Q: What does r²SCAN+rVV10 give for Fr4US5 (I4)?
A: The nearest neighbours (U–S) is 2.50 Å and the nearest neighbours (Fr–S) is 3.44 Å.